Simulation summary

Compound & Space group & Functional & Wavenumber of the lowest-lying optical phonon at the Brillouin zone centre (negative if imaginary) [cm^-1] \\
\hline
monoclinic CsRbThPbS4 & P2/m & MACE-MPA-0 (machine-learned potential) & 38.26 \\